## Sc5Nb2O12 in C2/m, #12
r²SCAN results
remark: without LO-TO splitting
ω_max(Γ): 786 cm-1

## MgCd3S2Te2 in Fmm2, #42
PET-OMAD-S (machine-learned potential) results
ΔEf: -0.62 eV/atom